monoclinic BrFr₆I₅ (No. 12) / r2SCAN+rVV10 / formation energy relative to the convex hull 60 meV atom⁻¹ / crystallographic density Dx 4.89 g/cm^3 / formation energy with SOC -1.717 eV atom⁻¹
orthorhombic Rh₄Y₃Zn₄ (No. 71) / r2SCAN / Bader partial charge averaged over Y sites 1.72 e / Bader partial charge averaged over Rh sites -1.30 e / Bader partial charge averaged over Zn sites 0.01 e
trigonal Rh₃Sn₂ (No. 164) / r2SCAN / volume 17.8 Å3/atom
triclinic Sr(OH)I·4H₂O (No. 2) / r2SCAN+rVV10 / ΔHf -1.34 eV atom⁻¹
orthorhombic Gd₂LuO₇Sb (No. 74) / r2SCAN / Bader partial charge averaged over Gd sites 2.20 e / Bader partial charge averaged over Lu sites 2.21 e / Bader partial charge averaged over Sb sites 3.08 e / Bader partial charge averaged over O sites -1.39 e
orthorhombic Cr₂NiPt₅ (No. 55) / r2SCAN / Cr 3d orbital occupancy per atom 4.9 / occupied Cr 3d band centre relative to EF -2.22 eV / Ni 3d orbital occupancy per atom 8.7 / occupied Ni 3d band centre relative to EF -2.29 eV / Pt 5d orbital occupancy per atom 9.0 / occupied Pt 5d band centre relative to EF -3.72 eV
orthorhombic Ru₂ScSn₂ (No. 59) / r2SCAN / ⟨V_Bader⟩(Sc) 10.8 Å^3 / ⟨V_Bader⟩(Ru) 21.3 Å^3 / ⟨V_Bader⟩(Sn) 21.1 Å^3
rhombohedral CoO₃Pd (No. 148) / r2SCAN+U / shortest Co–O bond length 1.99 Å / shortest Pd–O bond length 2.01 Å
monoclinic LaO₁₂Y₇ (No. 15) / r2SCAN+SOC / VB spin splitting 0.00 meV / VB spin-splitting coefficient α 0.00 eV Å / conduction-band spin splitting Δc 0.00 meV / coefficient α of the linear-in-k spin splitting in the conduction band 0.00 eV Å
trigonal Ag₂CdCl₉Rb₃ (No. 164) / r2SCAN+rVV10 / Cl 3p orbital occupancy per atom 5.6 / occupied Cl 3p band centre relative to EF -2.34 eV
Tl2Cu2ThSe4 (C2/m) / r2SCAN+rVV10 shifted to the HSE06 gap / static index of refraction (electronic only) 2.94 / ion-clamped dielectric constant 8.65 / 589 nm refractive index 3.39 / birefringence in the long-wavelength limit 0.074 / double refraction for 589 nm light 0.176 / direct absorption onset at α = 1 μm⁻¹ 2.03 eV
hexagonal Rh₉Si₂Ti₃Y₃ (No. 189) / r2SCAN / electronic DOS at the Fermi energy 0.31 per eV per atom
orthorhombic InLaNi₄ (No. 65) / r2SCAN / Vzz(La) 5.84 ×10²¹ V/m² / electric field gradient asymmetry η at the lanthanum nucleus 0.23 / magnitude of the La quadrupole coupling constant 29.1 MHz / highest ν_NQR(La) 6.20 MHz / Vzz(In) -12.4 ×10²¹ V/m² / electric field gradient asymmetry η at the indium nucleus 0.14
tetragonal Hf₃Mn₂Pd (No. 123) / r2SCAN / elastic stiffness constant C11 322 GPa / elastic stiffness constant C12 94.8 GPa / elastic stiffness constant C13 101 GPa / elastic stiffness constant C33 298 GPa / elastic stiffness constant C44 57.8 GPa / elastic stiffness constant C66 70.8 GPa
rhombohedral Ga₃Ni₄Zr (No. 166) / r2SCAN / ⟨V_Bader⟩(Zr) 13.9 Å^3 / ⟨V_Bader⟩(Ni) 13.6 Å^3 / ⟨V_Bader⟩(Ga) 12.8 Å^3
orthorhombic Cu₅In₇La (No. 44) / r2SCAN / Vzz(La) 1.72 ×10²¹ V/m² / electric field gradient asymmetry η at the lanthanum nucleus 0.24 / magnitude of the La quadrupole coupling constant 8.56 MHz / highest ν_NQR(La) 1.82 MHz